First-principles data

Q: What does r2SCAN meta-GGA give for tetragonal KSrLaWO6 (space group P42/nnm)?
A: The net spin moment is 0.00 μB per atom.